Calculated properties

1. β-Ga2O3, Na(i): DD-RSH-CAM + a hydrogenic model with r²SCAN's band mass (remark: a lower state may be missing; the host's gap may be too wide; this method missed its lab check) (+1/0) CTL above the VBM 5.71 eV, (+1/0) CTL below the CBM 0.03 eV
2. clean Si(111)-(2×2) adatom reconstruction, reaction PH3(g) → PH2* + H* (dissociative adsorption; PH2 goes to the Si rest atom and H to the Si adatom) at an adatom and the nearest rest atom (bare Si and bare Si), 1.54 nm² surface cell: r²SCAN+rVV10 product-state bond length of the newly formed P–Si bond 2.27 Å, product-state bond length of the newly formed H–Si bond 1.50 Å
3. amorphous In-Zn oxide (In:Zn = 1:3), O atom (bonded to 4 Zn; 3.50 Å from the defect) at an O vacancy (charge 0; the missing O was bonded to 1 In and 3 Zn; nearest metals Zn at 1.6 Å, Zn at 1.8 Å, In at 1.9 Å, Zn at 3.1 Å and Zn at 3.2 Å): LAK on r²SCAN geometries (remark: such values missed their lab check; a learned potential made the glass; it may ionize in a larger cell; the sign means little, as η is near 1) nuclear quadrupole coupling constant C_Q of ¹⁷O 1.77 MHz
4. α-cristobalite SiO2(101) with 4.9 Q3 silanols (single Si-OH) per nm², reaction Sn-O-H* + HfCl4 → Sn-O-HfCl3* + HCl (next cycle's ligand exchange; following O-H* + SnCl4 → O-SnCl3* + HCl and then O-SnCl3* + H2O → O-SnCl2(OH)* + HCl and then O-SnCl2(OH)* + H2O → O-SnCl(OH)2* + HCl and then O-SnCl(OH)2* + H2O → O-Sn(OH)3* + HCl; the grafted Sn is bonded to one O and one OH of the surface), 1.63 nm² surface cell: transition-state theory on HSE06-D3(BJ)//r²SCAN+rVV10 (remark: r2SCAN+rVV10 missed its lab check on barriers; a lower path may exist; the products lie above the transition state) log10 of the rate constant in s⁻¹ from the adsorbed state at 100 °C 0.0, log10 of the rate constant in s⁻¹ from the adsorbed state at 200 °C 2.9, log10 of the rate constant in s⁻¹ from the adsorbed state at 300 °C 4.8, log10 of the rate constant in s⁻¹ from the adsorbed state at 400 °C 6.1
5. SiO2 on Si0.75Ge0.25(001) strained to Si, Si dangling bond (backed by two Si and one Ge, a centre of the Pb family) near the interface, 0.9 Å into the Si0.75Ge0.25 from interface 1, total charge 0, reaction: Si-H + HF → Si-F + H2: HISS (remark: one path at one site in one model; not checked against measurements) E(initial) w.r.t. isolated passivated site (q = 0) + gas-phase HF -0.20 eV, E(TS) w.r.t. isolated passivated site (q = 0) + gas-phase HF 1.55 eV, reaction energy at infinite separation of reactants and products -0.81 eV
6. 10-cation-layer free-standing (11-20) slab of hexagonal wurtzite AlN (P63mc), bare slab, in-plane cell relaxed, areas from the unrelaxed cell: r²SCAN+rVV10 (remark: the same calculation in HSE06 missed its lab check; the k-mesh can miss a band edge) ionization energy (IE) from the bulk VBM to the mean vacuum level of the two faces 6.23 eV
7. m-HfO2, S(O), defect charge +2, O site with CN = 3, host d(O–Hf) = 2.04–2.14 Å: r2SCAN meta-GGA (remark: such values missed their lab check, which had only other elements; the frozen core may make Hf's shifts 10 to 20% too large) initial-state Hf 4f BE shift vs. pristine bulk (one atom at 2.3 Å from the defect center, lower-valued of 2 distinct environments there) 0.45 eV, initial-state Hf 4f core-level shift (CLS, binding-energy scale) from pristine bulk for one atom in the shell 2.3 Å from the defect center, higher in value of the shell's 2 site classes 0.56 eV, initial-state Hf 4f core-level binding energy shift relative to the pristine crystal for an atom 2.8 Å from the defect center 0.56 eV, initial-state Hf 4f core-level binding energy shift relative to the pristine crystal for an atom 3.2 Å from the defect center 0.55 eV
8. the reaction TiCpCl3* + AlI2* → TiCpCl2* + AlClI2* on Al-terminated Al3Ti(110): harmonic transition-state theory on optB88-vdW//rev-vdW-DF2 (remark: the same calculation in rev-vdW-DF2 missed its lab check on barriers; the program warned about an electronic state; the path may rise further; only an estimate, as no saddle converged) common logarithm of the rate constant of the forward reaction in s⁻¹ per site, at 200 °C and unit coverages 10.9, common logarithm of the rate constant of the forward reaction in s⁻¹ per site, at 300 °C and unit coverages 11.1, common logarithm of the rate constant of the forward reaction in s⁻¹ per site, at 400 °C and unit coverages 11.3, log10(k_rev/s⁻¹) at 300 °C, per site at unit coverages 4.7
9. electron-induced loss of a singly charged bromine cation from gas-phase SiBr3 leaving neutral SiBr2 and 2 free electrons: B2GP-PLYP-D3(BJ)//ωB97X-D3(BJ) (remark: not checked against measurements) 0 K thermochemical limit for the reaction 13.88 eV
10. gaseous PF2Cl, name: chlorodifluorophosphine: ωB97M-V//ωB97X-D3(BJ) vertical ionisation energy (VIE) 11.36 eV
11. first-formed intermediate in the aqueous reaction of HF2⁻ with the SiO2 model cluster Si(OH)F2-OSiH3 that breaks the silicon–oxygen bond, 3 further explicit waters, etchant at 1 mol/L, associative path; at this point: adduct: ωB97M-V/SMD//B3LYP-D4 WBI(Si–O_leaving) 0.65, IAO-derived charge of the silicon center 1.99 e, IAO partial charge of the leaving oxygen atom -1.01 e
12. the gas-phase dissociation SbH2(OiPr) → SbH2 + OiPr: PBE0-D3(BJ)//ωB97X-D3(BJ) (remark: not checked against measurements) BDE(0 K) 2.61 eV
13. beta-SiC, Sc(Si), 1×10²⁰ cm⁻³ of defects in the -1 charge state, neglecting phonon-carrier scattering: HSE06 (partly with r²SCAN force constants) + T-matrix and Boltzmann transport (remark: the same calculation in r2SCAN missed its lab check on dopants that give free carriers; from a small supercell, whose images affect the defect strongly) average phonon-defect scattering rate at 2 THz due to the mass difference only 0.025 ns⁻¹, average phonon-defect scattering rate at 3 THz due to the mass difference only 0.15 ns⁻¹, average phonon-defect scattering rate at 4 THz due to the mass difference only 0.56 ns⁻¹, average phonon-defect scattering rate at 6 THz due to the mass difference only 5.3 ns⁻¹, average phonon-defect scattering rate at 8 THz due to the mass difference only 37 ns⁻¹, average phonon-defect scattering rate at 12 THz due to the mass difference only 28 ns⁻¹
14. gas-phase dissociative ionization e⁻ + Al(iBu) → Al + iBu⁺ (rearranged) + 2 e⁻: PBE0-D3(BJ)//ωB97X-D3(BJ) (remark: not checked against measurements) 0 K thermochemical limit for the reaction 9.13 eV
15. a-Si2N2O with NH2, OH and NH surface densities of 1.7, 3.4 and 3.4 nm⁻², reaction O-H* + MoOCl4 → O-MoOCl3* + HCl, in-plane cell area 1.18 nm², pressure of the gas 10 Pa: transition-state theory on rev-vdW-DF2//r²SCAN+rVV10 (remark: this method missed its lab check on sticking probabilities; its edge-sharing tetrahedra may be unusually reactive; one patch of a glass that a learned potential made; the slab has a lower form) Arrhenius activation energy of the reaction from the adsorbed state at 250 °C 0.28 eV, log10 k_fwd (k_fwd in s⁻¹, adsorbed reactant) at 250 °C 8.9, log10 of the reactive uptake coefficient at 250 °C -0.3
16. beta-Si3N4 (0001) surface bearing 6.0 NH2 and 6.0 NH per nm², etch step (*N)2(*NH)Si(CF3) + H2O(g) → (*N)2Si(CF3)(OH) + *NH2 (H2O breaking the Si-N back bond (to *NH)), 1.50 nm² surface cell: r²SCAN+rVV10 length of the Si–O bond formed in the reaction, in the product geometry 1.69 Å, length of the N–H bond formed in the reaction, in the product geometry 1.01 Å
17. rutile cell of 8 TiO2 formula units with 2 Ti replaced with Al and 1 O atom removed, most energetically favorable configuration examined, (110) film with 0% biaxial misfit strain, symmetry Cm: r²SCAN+rVV10 (remark: not checked against measurements) average bond length dav of Al 1.873 Å, shortest Al bond length 1.781 Å, effective CN of Al atoms 5.4, largest aluminum shift from the ideal position 0.29 Å, average bond length dav of Ti 1.927 Å, shortest Ti bond length 1.750 Å
18. copper–rubidium neutral-atom pair in isolation, zero of energy at infinitely separated atoms, lowest electronic state obtained: scalar-relativistic Hartree-Fock (remark: not checked against measurements) two-body interaction energy at 1.2 Å separation 47.95 eV, two-body interaction energy at 1.3 Å separation 31.94 eV, two-body interaction energy at 1.4 Å separation 21.56 eV, two-body interaction energy at 1.5 Å separation 14.78 eV, two-body interaction energy at 1.6 Å separation 10.32 eV, two-body interaction energy at 1.8 Å separation 5.389 eV
19. amorphous In-Ga-O with In:Ga = 1:1, O atom (bonded to 3 In and 1 Ga; 3.39 Å from the defect) at interstitial H (charge -1; as a hydroxyl; nearest metals Ga at 2.5 Å, In at 2.6 Å, Ga at 2.8 Å, In at 3.2 Å and In at 3.3 Å): LAK on r²SCAN geometries (remark: such values missed their lab check; a learned potential made the glass; metals trap two of the electrons, and in HSE06 such forms are almost never as stable as charge +1) nuclear quadrupole coupling constant C_Q of ¹⁷O 2.02 MHz
20. *CH3CHCHC → *CH2CHCHC + *H on the Al/Ir-terminated IrAl(110) facet: optB88-vdW//rev-vdW-DF2 (remark: the same calculation in rev-vdW-DF2 missed its lab check) activation energy (Ea) relative to the adsorbed reactant state 0.65 eV
21. amorphous Ga-Zn-O with Ga:Zn = 5:1, O atom (bonded to 4 Ga; to 3 Ga without the defect; 2.63 Å from the defect) at an O vacancy holding one H (charge +1; as H on metal; the missing O was bonded to 3 Ga; nearest metals Ga at 1.7 Å, Ga at 1.8 Å, Ga at 2.2 Å, Ga at 3.5 Å and Ga at 3.5 Å): HSE06 on r²SCAN geometries (remark: such values missed their lab check; a learned potential made the glass) nuclear quadrupole coupling constant C_Q of ¹⁷O 3.06 MHz
22. reactant complex of the gas-phase oxidative addition MoCp(CO)(NO) + SiH2Cl2 → Mo(SiH2Cl)CpCl(CO)(NO), S = 0: ωB97X-D3(BJ) Si-Cl bond length (bond that breaks during the reaction) 2.08 Å, Si-Cl Mayer bond order (bond broken by the reaction) 1.08, Mo-Si bond distance (bond that forms during the reaction) 2.43 Å, Mo-Si MBO (bond formed on reaction) 0.84, Mo-Cl bond distance (bond that forms during the reaction) 3.67 Å, Mo-Cl MBO (bond formed on reaction) 0.04
23. amorphous HfO2 between TiN(001) electrodes with 5.2 more O per nm², Ti atom (bonded to 5 N at 1.94 to 2.12 Å; 4.1 Å from the defect's centre; 0.3 Å into the electrode from the electrode's outer plane) at H on O's site (2.6 Å into the amorphous HfO2 from the electrode's outer plane) in a stack: r²SCAN ΔSCF (remark: atoms' shifts narrowly missed their lab check; one small model of the interface; the stack has a lower, rebuilt form; atoms move off their sites) Fermi-level-referenced Ti 2p3/2 binding energy (calibrated with one measured line) 455.34 eV, Ti 2p core-level shift relative to the mean binding energy inside the defect-free electrode 0.28 eV
24. wurtzite CoO(0001) with 5.7 bridging OH per nm² (a model of native cobalt oxide), reaction O-H* + Hf(NMe2)4 → O-Hf(NMe2)3* + HNMe2 (Hf(NMe2)4 = tetrakis(dimethylamido)hafnium) at a full inhibitor layer of aniline (bound by aniline + OH* → C6H6N* + H2O; 3.6 per nm²), less one molecule per cell,, 1.40 nm² supercell: HSE06-D3(BJ)//r²SCAN+rVV10 (remark: not checked against measurements; other bonds change too; the reference layer relaxed to a lower form) E(adsorbed products) − E(separated reactants) -0.83 eV, reaction energy to the fully separated products, referenced to the separated reactants -1.10 eV